Relaxed structures from a DFT study of interstitial W in Al4Sb3As (P-43m)

They can include metastable forms and reference structures, such as a clean host or a free molecule. Learned potentials proposed many of the starting structures, and made any amorphous part.

A periodic cell (Al24As6Sb18W, charge +4, atomic moments summing to 1.8 μB), relaxed in r2SCAN+rVV10:
49
Lattice="-6.0351 -6.0351 6.0351 -6.0351 6.0351 6.0351 -6.0351 0 -12.0703" pbc="T T T"
Sb -9.035 -0.017 -9.037
Al -7.498 1.427 -7.457
As -6.001 0.022 -6.066
Sb -9.088 -3.025 -6.001
Sb -9.061 3.026 -6.021
Al -7.442 -1.374 -4.652
Al -10.7 -4.692 -4.642
Al -10.67 1.425 -4.632
Al -4.603 1.434 -4.576
Sb -12.035 -3.015 -3.016
W -9.038 -3.02 -3.024
Sb -6.069 -3.02 -3.011
Sb -15.075 -0.002 -2.995
Sb -9.057 -0.005 -3.012
Sb -3.026 -0.001 -3.033
Sb -12.078 3.026 -3.038
Sb -6.029 3.019 -2.995
Al -13.496 1.433 -1.456
Al -10.664 -1.384 -1.381
Al -4.601 -1.386 -1.42
Al -7.436 1.426 -1.4
Al -10.65 4.554 -1.434
Sb -9.012 -3.028 -0.029
As -12.1 0.023 0.037
As -6.001 0.031 0.031
Sb -9.046 3.021 -0.009
Al -13.486 -1.483 1.439
Al -1.481 -1.461 1.424
Al -7.423 -1.4 1.447
Al -10.598 1.421 1.432
Al -4.563 1.469 1.486
Al -7.486 4.576 1.462
Sb -6.034 -3.03 3.02
Sb -15.084 0.003 3.017
Sb -9.061 -0.024 3.007
Sb -6.032 3.017 3.02
Al -7.508 -4.567 4.579
Al -10.585 -1.47 4.608
Al -4.643 -1.396 4.582
Al -7.507 1.466 4.551
Al -4.592 4.58 4.579
Al -13.44 1.332 4.651
As -6.064 0.029 6.006
Sb -9.083 3.008 5.998
As -6.089 6 5.986
Sb -9.017 -3.023 6.08
As -12.011 -0.047 6.091
Al -7.466 -1.389 7.459
Al -10.6 1.467 7.497

A periodic cell (Al24As6Sb18W, charge +2, atomic moments summing to 1.6 μB), relaxed in r2SCAN+rVV10 with forces of up to 0.11 eV/Å left:
49
Lattice="-6.0351 -6.0351 6.0351 -6.0351 6.0351 6.0351 -6.0351 0 -12.0703" pbc="T T T"
Sb -9.054 0.008 -9.048
Al -7.493 1.434 -7.452
Sb -9.099 -3.042 -6.021
As -6.051 -0.016 -6.037
Sb -9.057 3.039 -6.033
Al -10.712 -4.642 -4.672
Al -13.486 -1.41 -4.601
Al -7.527 -1.396 -4.596
Al -4.629 1.443 -4.603
Al -10.673 1.469 -4.635
Sb -12.037 -3.04 -3.021
W -9.061 -2.992 -3.034
Sb -6.085 -3.038 -3.032
Sb -15.075 0.005 -3.019
Sb -3.051 0.008 -3.04
Sb -9.063 0.064 -3.028
Sb -12.088 3.042 -3.032
Al -10.605 -1.387 -1.46
Al -4.637 -1.404 -1.452
Al -13.498 1.441 -1.454
Al -10.644 4.611 -1.461
Al -7.451 1.469 -1.419
Sb -9.035 -3.039 -0.047
As -12.08 -0.012 -0.012
As -6.029 0.036 0.008
Sb -9.072 3.037 -0.023
Al -1.493 -1.455 1.432
Al -13.52 -1.426 1.446
Al -7.465 -1.409 1.419
Al -10.632 1.435 1.402
Al -7.509 4.587 1.447
Al -4.58 1.477 1.459
Sb -12.072 -2.994 3.013
Sb -6.046 -3.006 3.006
Sb -9.069 0.004 2.991
Sb -15.1 0.083 3.008
Sb -6.047 3.034 3.008
Al -7.512 -4.567 4.566
Al -10.598 -1.452 4.584
Al -4.627 -1.404 4.591
Al -13.446 1.394 4.649
Al -7.511 1.474 4.559
As -6.063 0.034 6.01
Sb -9.099 3.032 5.995
As -6.095 5.998 5.983
Sb -9.029 -3.002 6.054
As -12.036 -0.038 6.068
Al -10.614 1.466 7.484
Al -10.62 -1.445 10.604

A periodic cell (Al24As6Sb18W), relaxed in r2SCAN+rVV10 with forces of up to 0.13 eV/Å left:
49
Lattice="-6.0351 -6.0351 6.0351 -6.0351 6.0351 6.0351 -6.0351 0 -12.0703" pbc="T T T"
Al -7.479 -1.442 -10.613
Sb -9.051 0.002 -9.038
Al -7.474 1.422 -7.442
As -12.064 -6.022 -6.019
Sb -9.065 -3.037 -6.042
As -6.063 -0.041 -6.004
Sb -9.053 3.013 -6.027
Al -10.618 -4.577 -4.576
Al -7.502 -1.492 -4.579
Al -13.493 -1.434 -4.588
Al -10.637 1.434 -4.596
Al -4.614 1.428 -4.599
Sb -12.073 -3.038 -3.003
W -9.049 -3.027 -3.022
Sb -15.078 0.009 -3.019
Sb -9.05 -0.019 -3.018
Sb -3.025 0.007 -3.017
Sb -12.072 3.013 -3.013
Sb -6.027 3.013 -3.015
Al -10.599 -1.49 -1.455
Al -16.646 -1.432 -1.435
Al -4.607 -1.427 -1.437
Al -13.489 1.427 -1.432
Al -7.465 1.434 -1.435
Al -10.641 4.593 -1.432
Sb -9.038 -3.041 0.001
As -12.044 -0.042 -0.022
As -6.022 0.02 0.018
Sb -9.055 3.012 -0.006
Al -13.5 -1.447 1.441
Al -7.463 -1.435 1.433
Al -10.63 1.424 1.415
Al -7.493 4.597 1.436
Al -4.572 1.472 1.463
Sb -6.033 -3.013 3.019
Sb -15.087 -0.003 3.021
Sb -9.052 0.001 3.007
Sb -12.062 3.005 3.008
Sb -6.034 3.043 3.019
Al -7.482 -4.58 4.591
Al -10.622 -1.441 4.586
Al -4.608 -1.43 4.605
Al -13.514 1.455 4.577
Al -7.494 1.471 4.577
Sb -9.04 -3.001 6.037
As -12.075 0.012 6.025
As -6.05 0.02 6.026
Sb -9.06 3.035 6.037
Al -10.619 1.457 7.481

A periodic cell (Al24As6Sb18W, charge -2), relaxed in r2SCAN+rVV10:
49
Lattice="-6.0351 -6.0351 6.0351 -6.0351 6.0351 6.0351 -6.0351 0 -12.0703" pbc="T T T"
Sb -9.164 -0.005 -8.915
Al -7.388 1.477 -7.58
Al -10.638 -1.532 -7.347
Sb -8.931 3.076 -6.166
As -5.975 0.002 -6.143
Sb -8.958 -3.084 -6.006
As -12.055 0.01 -5.988
Al -10.81 -5.019 -4.999
Al -7.397 -1.449 -4.665
Al -10.509 1.531 -4.692
Al -4.592 1.454 -4.698
Al -13.426 -1.465 -4.51
Sb -11.866 -3.194 -3.223
Sb -8.976 0.022 -3.1
Sb -3.122 -0.018 -3.101
Sb -12.003 3.079 -3.125
Sb -15.041 -0.091 -2.951
Al -10.557 -1.504 -1.596
Al -13.388 1.502 -1.559
Al -10.523 4.638 -1.561
Al -7.452 1.444 -1.453
Al -4.593 -1.443 -1.407
Al -16.857 -1.039 -1.027
As -11.949 -0.045 -0.096
Sb -8.999 -2.987 -0.032
W -14.811 0.01 -0.018
As -0.735 -0.009 0.007
Sb -9.021 3.034 -0.027
As -6.015 0.039 0.066
Al -10.591 1.436 1.395
Al -13.382 -1.506 1.469
Al -7.455 -1.452 1.491
Al -7.468 4.545 1.507
Al -1.755 -1.553 1.566
Al -4.622 1.532 1.583
Sb -14.983 0.055 2.94
Sb -11.97 -3.038 3.038
Sb -9.02 0.038 3.038
Sb -12.025 3.028 2.994
Sb -6.068 -3.061 3.106
Sb -5.958 3.178 3.229
Al -7.813 -4.472 4.526
Al -10.64 -1.36 4.631
Al -13.479 1.46 4.561
Al -7.449 1.484 4.637
Sb -9.141 -2.895 6.13
As -12.128 0.002 6.086
Sb -9.196 2.888 6.084
Al -10.668 1.325 7.618

A periodic cell (Al24As6Sb18W, charge -2, atomic moments summing to 0.7 μB), relaxed in r2SCAN+rVV10 with forces of up to 0.13 eV/Å left:
49
Lattice="-6.0351 -6.0351 6.0351 -6.0351 6.0351 6.0351 -6.0351 0 -12.0703" pbc="T T T"
Sb -9.045 -0.006 -9.04
Al -10.643 -1.435 -7.458
Al -7.466 1.446 -7.462
Al -10.622 4.581 -7.479
Sb -9.072 -3.03 -6.023
As -6.072 -0.011 -6.015
Sb -9.048 3.023 -6.026
As -12.058 6.02 -6.031
Al -10.636 -4.576 -4.576
Al -7.497 -1.473 -4.58
Al -13.491 -1.439 -4.592
Al -10.635 1.438 -4.598
Al -4.604 1.44 -4.619
Sb -12.061 -3.019 -3.011
W -9.048 -3.011 -3.02
Sb -6.038 -3.014 -3.023
Sb -15.075 0 -3.01
Sb -9.05 -0.014 -3.02
Sb -3.029 -0.001 -3.025
Sb -12.072 3.017 -3.004
Al -10.6 -1.476 -1.452
Al -4.611 -1.435 -1.435
Al -13.496 1.437 -1.41
Al -7.471 1.436 -1.432
Al -10.642 4.627 -1.43
Sb -9.024 -3.035 -0.011
As -12.032 -0.017 -0.013
As -6.017 0.019 0.014
Sb -9.06 3.024 -0.01
Al -13.498 -1.416 1.439
Al -7.46 -1.436 1.429
Al -10.636 1.443 1.431
Al -7.484 4.579 1.445
Al -4.572 1.46 1.46
Sb -12.063 -3.02 3.014
Sb -6.034 -3.026 3.02
Sb -15.088 0.022 3.018
Sb -9.057 -0.006 3.011
Sb -6.035 3.011 3.018
Al -7.475 -4.61 4.595
Al -10.619 -1.456 4.601
Al -13.499 1.457 4.574
Al -7.496 1.463 4.584
Sb -9.032 -3.024 6.036
As -12.08 -0.016 6.034
As -6.054 0.018 6.028
Sb -9.071 3.013 6.04
Al -10.629 1.426 7.48
Al -7.479 4.577 7.478

A periodic cell (Al24As6Sb18W, charge -1, atomic moments summing to 0.4 μB), relaxed in r2SCAN+rVV10 with forces of up to 0.13 eV/Å left:
49
Lattice="-6.0351 -6.0351 6.0351 -6.0351 6.0351 6.0351 -6.0351 0 -12.0703" pbc="T T T"
Sb -9.044 0.002 -9.038
Al -7.46 1.441 -7.454
Sb -9.08 -3.024 -6.033
As -6.062 -0.02 -6.012
Sb -9.046 3.012 -6.025
As -12.056 6.015 -6.029
Al -10.629 -4.571 -4.583
Al -7.494 -1.496 -4.584
Al -13.497 -1.427 -4.588
Al -10.633 1.436 -4.588
Al -4.607 1.451 -4.62
Sb -12.069 -3.031 -3.018
W -9.048 -3.018 -3.02
Sb -15.073 0.012 -3.009
Sb -9.052 -0.028 -3.015
Sb -3.03 0.011 -3.026
Sb -12.074 3.017 -3.01
Al -10.609 -1.502 -1.448
Al -16.646 -1.448 -1.444
Al -4.603 -1.422 -1.439
Al -7.468 1.436 -1.443
Al -13.495 1.45 -1.41
Al -10.638 4.604 -1.434
Sb -9.019 -3.03 -0.003
As -12.045 -0.021 -0.015
As -6.016 0.024 0.013
Sb -9.059 3.011 -0.008
Al -13.501 -1.434 1.443
Al -7.454 -1.427 1.44
Al -10.644 1.441 1.425
Al -7.491 4.586 1.446
Al -4.572 1.46 1.464
Sb -12.06 -3.017 3.016
Sb -6.034 -3.027 3.021
Sb -15.087 0.016 3.019
Sb -9.058 0.001 3.005
Sb -12.066 3.016 3.016
Sb -6.035 3.03 3.02
Al -7.476 -4.613 4.596
Al -10.611 -1.451 4.6
Al -4.615 -1.423 4.599
Al -13.503 1.465 4.58
Al -7.497 1.462 4.578
Sb -9.028 -3.016 6.04
As -12.081 -0.019 6.03
As -6.053 0.024 6.028
Sb -9.077 3.021 6.038
Al -10.627 1.423 7.48
Al -7.487 4.583 7.478

A periodic cell (Al24As6Sb18W, charge +1, atomic moments summing to 0.8 μB), relaxed in r2SCAN+rVV10 with forces of up to 0.11 eV/Å left:
49
Lattice="-6.0351 -6.0351 6.0351 -6.0351 6.0351 6.0351 -6.0351 0 -12.0703" pbc="T T T"
Al -7.485 1.423 -7.466
Sb -9.095 -3.022 -6.02
As -6.055 -0.023 -6.031
Sb -9.059 3.022 -6.049
Al -10.643 -4.63 -4.59
Al -13.498 -1.404 -4.586
Al -7.521 -1.416 -4.589
Al -4.605 1.437 -4.618
Al -10.665 1.46 -4.62
Sb -12.056 -3.025 -3.013
W -9.059 -3.013 -3.033
Sb -6.069 -3.019 -3.039
Sb -9.061 0.034 -3.029
Sb -3.025 0.025 -3.033
Sb -12.105 3.024 -3.025
Al -10.609 -1.409 -1.469
Al -4.625 -1.395 -1.467
Al -13.521 1.437 -1.437
Al -7.462 1.463 -1.434
Al -10.66 4.582 -1.445
Sb -9.038 -3.022 -0.046
As -12.075 -0.02 -0.019
As -6.03 0.037 0.004
As -0.023 0.005 -0.011
Sb -9.073 3.023 -0.007
Al -13.506 -1.457 1.427
Al -7.472 -1.409 1.419
Al -1.477 -1.443 1.431
Al -10.642 1.425 1.417
Al -7.503 4.601 1.432
Al -4.584 1.483 1.453
Sb -12.057 -3.01 3.005
Sb -6.046 -2.999 3.007
Sb -15.098 -0.014 3.008
Sb -9.064 0.007 2.999
Sb -3.025 0.01 3.014
Sb -6.046 3.047 3.009
Al -7.495 -4.559 4.583
Al -10.615 -1.439 4.584
Al -4.621 -1.402 4.592
Al -13.513 1.404 4.569
Al -7.507 1.481 4.562
Sb -9.036 -2.99 6.049
As -12.07 0.006 6.029
As -6.065 0.035 6.014
Sb -9.092 3.044 5.998
Al -10.629 1.476 7.469
Sb -9.063 0.024 9.045
Al -10.624 -1.429 10.617

A periodic cell (Al24As6Sb18W, charge +3, atomic moments summing to 2.4 μB), relaxed in r2SCAN+rVV10:
49
Lattice="-6.0351 -6.0351 6.0351 -6.0351 6.0351 6.0351 -6.0351 0 -12.0703" pbc="T T T"
Sb -9.035 -0.011 -9.037
Al -7.499 1.436 -7.456
As -6.006 0.022 -6.063
Sb -9.086 -3.025 -6.012
Sb -9.054 3.019 -6.014
Al -10.709 -4.673 -4.654
Al -7.43 -1.393 -4.655
Al -10.662 1.434 -4.62
Al -4.603 1.441 -4.576
Sb -12.048 -3.019 -3.021
W -9.047 -3.019 -3.02
Sb -6.056 -3.017 -3.013
Sb -15.075 -0.006 -2.993
Sb -9.053 -0.02 -3.015
Sb -3.029 -0.006 -3.039
Sb -12.071 3.02 -3.026
Sb -6.033 3.019 -3.006
Al -13.499 1.439 -1.455
Al -10.671 -1.401 -1.378
Al -4.597 -1.397 -1.417
Al -7.442 1.434 -1.411
Al -10.64 4.569 -1.44
Sb -9.015 -3.023 -0.018
As -12.095 0.02 0.029
As -6.007 0.03 0.025
Sb -9.049 3.018 -0.016
Al -13.496 -1.465 1.444
Al -10.604 1.434 1.426
Al -7.428 -1.4 1.455
Al -4.562 1.465 1.48
Al -7.484 4.569 1.458
Sb -6.034 -3.029 3.02
Sb -15.085 0.023 3.02
Sb -9.066 -0.011 3.007
Sb -6.035 3.014 3.019
Al -7.506 -4.58 4.575
Al -10.588 -1.473 4.599
Al -4.639 -1.402 4.585
Al -7.505 1.465 4.561
Al -4.584 4.567 4.581
Al -13.429 1.365 4.661
As -6.06 0.029 6.014
Sb -9.082 3.013 6.01
As -6.084 5.988 5.992
Sb -9.022 -3.023 6.064
As -12.018 -0.047 6.081
Al -7.47 -1.397 7.457
Al -10.597 1.456 7.501
Al -7.513 4.563 7.475

A periodic cell (Al48As12Sb36W, charge +2, atomic moments summing to 1.6 μB), relaxed in r2SCAN+rVV10:
97
Lattice="6.0351 12.0703 6.0351 6.0351 6.0351 -12.0703 -6.0351 12.0703 -6.0351" pbc="T T T"
Sb 0.009 15.089 -15.085
Al 1.424 16.668 -13.498
Sb 3.021 9.043 -12.062
Sb 3.007 15.089 -12.076
Sb 3.029 21.094 -12.104
As 6.073 18.047 -12.029
As -0.022 18.073 -12.048
Al 4.599 10.638 -10.647
Al 1.44 13.499 -10.63
Al -1.478 16.616 -10.611
Al 4.57 16.628 -10.6
Al 1.423 19.512 -10.63
Al 4.609 22.709 -10.631
Sb 6.071 9.026 -9.062
Sb 3.026 12.055 -9.058
Sb 9.049 12.116 -9.051
Sb 0.016 21.111 -9.053
Sb 6.026 21.113 -9.058
Sb 3.021 24.124 -9.057
Sb -0.008 15.068 -9.045
Sb 6.04 15.076 -9.038
Sb 3.017 18.107 -9.05
Al 4.595 7.437 -7.463
Al 1.458 10.58 -7.513
Al 7.483 10.685 -7.48
Al -1.427 13.47 -7.481
Al 4.581 13.504 -7.482
Al 1.452 16.632 -7.49
Al 7.483 16.658 -7.479
Al 4.585 19.551 -7.473
Al 1.455 22.684 -7.475
Al 7.479 22.685 -7.479
Al 4.598 25.575 -7.486
As 0.022 12.038 -6.059
As 12.029 18.049 -6.073
Sb 3.01 27.134 -6.052
Sb 3.027 9.033 -6.045
Sb -3.015 9.055 -6.026
As 6.024 12.054 -6.016
Sb -3.034 15.055 -6.018
Sb 3.017 15.079 -6.023
Sb 9.044 15.074 -6.041
As 0.006 18.082 -6.036
As 6.032 18.096 -6.035
Sb 3.013 21.113 -6.028
As 6.031 24.124 -6.035
Al -4.655 13.444 -4.667
Al 1.439 7.467 -4.597
Al -1.429 10.634 -4.611
Al 4.576 10.593 -4.576
Al 1.443 13.476 -4.617
Al 7.493 13.509 -4.578
Al 4.595 16.649 -4.58
Al 10.603 16.628 -4.573
Al -1.459 16.698 -4.582
Al 1.451 19.541 -4.579
Al 7.478 19.544 -4.589
Al 4.585 22.684 -4.584
Sb 3.011 6.024 -3.012
Sb -0.007 9.055 -3.028
Sb -3.017 12.117 -3.016
Sb 3.019 12.072 -3.017
W -3.016 15.101 -3.021
Sb -0.02 15.055 -3.002
Sb 6.042 15.08 -3.02
Sb 3.013 18.091 -3.016
Sb 9.055 18.103 -3.024
Sb -0.006 21.11 -3.027
Sb 6.019 21.098 -3.026
Sb 3.01 24.135 -3.018
Al -1.473 7.489 -1.472
Al 4.589 7.467 -1.454
Al 1.467 10.595 -1.464
Al 1.459 22.665 -1.465
Al 1.42 4.605 -1.444
Al -1.371 13.443 -1.379
Al 4.597 13.516 -1.45
Al 1.443 16.677 -1.426
Al 7.487 16.652 -1.449
Al 4.583 19.541 -1.438
Al -1.41 19.562 -1.41
As -0.018 6.047 -0.019
Sb 3.032 9.042 0.001
As 6.035 12.061 -0.003
Sb 3.012 15.077 -0.01
As 0.016 18.113 0.015
As 6.034 18.091 -0.004
Al 1.409 7.494 1.407
Al 4.591 10.623 1.447
Al 7.481 13.508 1.442
Al 4.589 16.65 1.442
Al 1.462 13.522 1.463
Al 1.467 19.558 1.467
Sb 3.017 12.057 3.017
Sb 6.041 15.078 3.016
Sb 3.015 18.083 3.015
Al 4.573 13.524 4.572

A periodic cell (Al48As12Sb36W), relaxed in r2SCAN+rVV10:
97
Lattice="6.0351 12.0703 6.0351 6.0351 6.0351 -12.0703 -6.0351 12.0703 -6.0351" pbc="T T T"
Sb 0 15.079 -15.08
Sb 3.015 18.09 -15.087
Al 1.432 16.657 -13.501
As 6.023 12.072 -12.08
Sb 3.009 15.079 -12.066
As -0.014 18.078 -12.051
Sb 3.018 21.105 -12.065
Al 4.603 10.617 -10.637
Al 1.443 13.5 -10.621
Al -1.464 16.631 -10.609
Al 4.585 16.652 -10.627
Al 1.436 19.526 -10.628
Al 4.602 22.688 -10.636
Sb 3.029 12.055 -9.062
Sb 6.035 15.077 -9.059
Sb 6.03 21.11 -9.053
Sb 3.023 24.119 -9.058
Sb 6.033 9.035 -9.049
Sb -0.003 15.069 -9.046
Sb 3.013 18.088 -9.049
Sb -0.003 21.102 -9.05
Al 4.597 7.452 -7.468
Al 1.463 10.595 -7.499
Al 7.504 10.589 -7.498
Al -1.434 13.487 -7.471
Al 4.599 13.498 -7.486
Al 1.444 16.639 -7.474
Al 7.488 16.643 -7.489
Al 4.581 19.541 -7.481
Al 1.448 22.675 -7.485
Al 7.478 22.677 -7.481
Al 4.587 25.569 -7.483
As 6.057 12.038 -6.052
Sb -3.01 9.045 -6.035
Sb 3.023 9.034 -6.035
As 0.019 12.041 -6.049
As -6.021 12.072 -6.02
Sb -3.018 15.071 -6.04
Sb 3.022 15.066 -6.038
Sb 9.059 15.077 -6.037
As -0.016 18.073 -6.016
As 6.035 18.086 -6.04
Sb 3.009 21.106 -6.029
Sb 9.053 21.113 -6.033
As 6.033 24.123 -6.034
Sb 3.013 27.139 -6.038
Al 1.447 7.464 -4.59
Al -1.433 10.624 -4.601
Al 4.598 10.605 -4.593
Al -4.573 13.522 -4.572
Al 1.442 13.49 -4.602
Al 7.492 13.498 -4.595
Al -1.465 16.624 -4.571
Al 4.587 16.64 -4.588
Al 10.628 16.649 -4.587
Al 1.439 19.534 -4.58
Al 7.482 19.538 -4.591
Al 4.582 22.678 -4.587
Sb 3.009 6.019 -3.007
Sb 0.003 9.045 -3.025
Sb 3.021 12.053 -3.025
W -3.017 15.073 -3.019
Sb 0.006 15.072 -3.02
Sb 6.042 15.071 -3.026
Sb -3.017 18.095 -3.018
Sb 3.012 18.084 -3.016
Sb 9.054 18.092 -3.018
Sb -0.002 21.112 -3.011
Sb 6.031 21.105 -3.022
Sb 3.017 24.129 -3.016
Al -1.458 7.485 -1.457
Al 1.445 10.617 -1.45
Al -1.463 13.522 -1.466
Al 4.589 13.505 -1.455
Al 7.483 16.644 -1.45
Al 1.43 4.584 -1.433
Al 4.585 7.462 -1.438
Al 1.436 16.653 -1.434
Al -1.436 19.532 -1.436
Al 4.585 19.535 -1.449
Al 1.448 22.685 -1.441
Sb 3.012 9.041 -0.001
As -0.014 12.074 -0.015
As 6.031 12.052 -0.002
Sb 3.019 15.075 -0.006
As 0.01 18.104 0.01
As 6.034 18.089 -0.002
Al 1.437 7.463 1.436
Al 1.443 13.511 1.442
Al 7.479 13.502 1.447
Al 4.588 16.643 1.444
Al 4.582 10.608 1.451
Al 1.456 19.552 1.457
Sb 3.018 12.067 3.016
Sb 6.036 15.077 3.017
Sb 3.017 18.09 3.018
Al 4.592 13.51 4.593

A periodic cell (Al48As12Sb36W, charge +1, atomic moments summing to 0.8 μB), relaxed in r2SCAN+rVV10:
97
Lattice="6.0351 12.0703 6.0351 6.0351 6.0351 -12.0703 -6.0351 12.0703 -6.0351" pbc="T T T"
Sb 3.01 18.06 -15.086
Sb 2.995 24.088 -15.064
Al 1.418 16.64 -13.488
As 6.032 6.041 -12.058
Sb 3.021 9.048 -12.065
Sb 3.013 15.078 -12.067
As -0.016 18.072 -12.053
As 6.012 18.114 -12.062
Sb 2.992 21.136 -12.124
Al 4.616 10.622 -10.644
Al 1.448 13.496 -10.624
Al -1.468 16.619 -10.61
Al 4.576 16.645 -10.614
Al 1.436 19.525 -10.648
Al 7.479 19.56 -10.618
Al 4.599 22.695 -10.648
Sb 3.029 6.036 -9.057
Sb 3.037 12.052 -9.062
Sb 6.047 15.075 -9.059
Sb 3.008 18.104 -9.052
Sb 0.012 21.106 -9.057
Sb 6.02 21.12 -9.056
Sb 3.019 24.119 -9.064
Sb 6.092 9.064 -9.034
Sb 0.002 15.068 -9.047
Sb 6.034 27.149 -9.05
Al 4.619 7.453 -7.478
Al 1.471 10.589 -7.507
Al -1.423 13.476 -7.482
Al 4.568 13.533 -7.492
Al 1.427 16.658 -7.476
Al 7.484 16.655 -7.486
Al 4.58 19.548 -7.48
Al 1.448 22.683 -7.482
Al 7.477 22.687 -7.48
Al 4.589 25.567 -7.487
Al 7.41 10.695 -7.412
As 0.024 12.04 -6.055
Sb -3.022 15.084 -6.073
As 0.003 6.03 -6.034
Sb 3.037 9.033 -6.047
Sb -3.014 9.051 -6.034
As 5.988 12.11 -5.986
Sb 3.005 15.094 -6.031
Sb 9.057 15.078 -6.048
As -0.022 18.103 -6.013
As 6.035 18.097 -6.039
Sb 3.01 21.113 -6.031
As 6.03 24.126 -6.032
Sb 3.013 27.137 -6.047
Al 1.454 7.473 -4.596
Al -1.419 10.617 -4.615
Al 4.57 10.602 -4.564
Al -4.541 13.49 -4.611
Al 1.449 13.482 -4.613
Al 7.495 13.534 -4.567
Al -1.437 16.608 -4.597
Al 10.623 16.645 -4.585
Al 4.589 16.655 -4.587
Al 7.484 19.544 -4.59
Al 1.443 19.553 -4.57
Al 4.583 22.682 -4.584
Sb 3.017 6.026 -3.018
Sb 0.006 9.051 -3.026
Sb 3.008 12.065 -3.005
W -3.008 15.068 -3.029
Sb 0.036 15.083 -3.011
Sb 6.037 15.097 -3.01
Sb 3.019 18.102 -3.016
Sb -0.015 21.118 -3.008
Sb 6.033 21.107 -3.023
Sb 3.012 24.131 -3.014
Al 1.419 4.609 -1.458
Al -1.464 7.49 -1.47
Al -1.434 13.492 -1.494
Al 4.578 7.479 -1.449
Al 1.43 10.622 -1.438
Al 4.592 13.516 -1.449
Al 1.459 16.68 -1.42
Al 7.491 16.663 -1.444
Al -1.435 19.526 -1.436
Al 4.59 19.546 -1.443
Al 1.444 22.688 -1.438
As -0.013 6.043 -0.019
Sb 3.009 9.046 0.005
As 6.032 12.059 -0.001
Sb 3.019 15.082 0
As 0.015 18.112 0.012
Al 1.438 7.453 1.43
Al 4.582 10.62 1.448
Al 7.483 13.506 1.444
Al 4.594 16.653 1.444
Al 1.465 19.557 1.463
Sb 3.016 12.071 3.016
Sb 6.04 15.08 3.013
Sb 3.017 18.087 3.017
Al 4.585 13.523 4.584

A periodic cell (Al48As12Sb36W, charge +3, atomic moments summing to 2.4 μB), relaxed in r2SCAN+rVV10:
97
Lattice="6.0351 12.0703 6.0351 6.0351 6.0351 -12.0703 -6.0351 12.0703 -6.0351" pbc="T T T"
Sb 0.006 15.097 -15.087
Al 1.407 16.661 -13.481
Sb 3.01 15.1 -12.072
Sb 3.024 21.125 -12.096
As -0.024 18.083 -12.044
Al 4.583 10.656 -10.668
Al 1.438 13.509 -10.631
Al -1.483 16.621 -10.613
Al 4.581 16.634 -10.604
Al 1.416 19.517 -10.624
Al 4.631 22.728 -10.614
Sb 6.059 9.052 -9.055
Sb 3.026 12.065 -9.06
Sb 3.034 18.122 -9.058
Sb 0.022 21.141 -9.062
Sb 3.024 24.134 -9.059
Sb -0.008 15.081 -9.046
Sb 6.052 15.079 -9.038
Sb 6.031 21.12 -9.05
Al 4.585 7.438 -7.455
Al 1.458 10.586 -7.519
Al -1.419 13.473 -7.486
Al 4.56 13.534 -7.49
Al 1.463 16.646 -7.509
Al 7.485 16.67 -7.479
Al 4.59 19.562 -7.465
Al 1.459 22.7 -7.471
Al 7.478 22.7 -7.476
Al 4.598 25.585 -7.483
Al 7.409 10.692 -7.41
As 0.027 12.047 -6.061
Sb 9.045 15.076 -6.052
As 0.044 18.147 -6.076
Sb 3.026 9.045 -6.044
Sb -3.016 9.062 -6.03
As 5.995 12.112 -5.991
Sb -3.021 15.086 -6.013
Sb 3.01 15.106 -6.017
As 6.035 18.103 -6.035
Sb 3.023 21.136 -6.028
Sb 9.048 21.119 -6.029
As 6.032 24.139 -6.035
Al -4.661 13.442 -4.661
Al -1.375 16.727 -4.664
Al 1.44 7.474 -4.598
Al -1.41 10.626 -4.629
Al 4.562 10.612 -4.572
Al 1.447 13.482 -4.623
Al 7.502 13.537 -4.562
Al 10.606 16.634 -4.579
Al 4.6 16.664 -4.577
Al 1.474 19.573 -4.57
Al 7.475 19.553 -4.587
Al 4.591 22.703 -4.58
Sb 3.011 6.029 -3.011
Sb -0.001 9.064 -3.025
Sb -3.017 12.094 -3.018
Sb 3.013 12.088 -3.002
W -3.018 15.091 -3.02
Sb -0.024 15.088 -3.014
Sb 6.044 15.1 -3.013
Sb -3.013 18.078 -3.015
Sb 3.013 18.099 -3.014
Sb 9.057 18.11 -3.032
Sb -0.015 21.112 -3.026
Sb 6.016 21.108 -3.027
Sb 3.004 24.144 -3.014
Al 1.402 4.621 -1.454
Al -1.478 7.503 -1.478
Al 4.582 7.499 -1.478
Al 1.468 10.598 -1.456
Al 1.457 22.669 -1.465
Al -1.375 13.442 -1.377
Al 4.606 13.527 -1.447
Al 1.456 16.693 -1.407
Al 7.491 16.669 -1.445
Al 4.587 19.549 -1.438
Al -1.408 19.552 -1.409
As -0.023 6.061 -0.024
Sb 3.035 9.042 0.014
As 0.046 12.031 0.044
As 6.037 12.069 -0.001
Sb 3.02 15.084 -0.007
Sb 9.044 15.073 -0.019
As 0.025 18.126 0.023
As 6.035 18.103 -0.004
Al 1.414 7.48 1.412
Al 4.593 10.634 1.448
Al 7.484 13.517 1.439
Al 4.593 16.665 1.442
Al 1.471 13.54 1.47
Al 1.476 19.573 1.475
Sb 3.019 12.065 3.017
Sb 6.041 15.083 3.011
Sb 3.016 18.088 3.015
Al 4.568 13.542 4.567
As 5.991 12.029 5.991
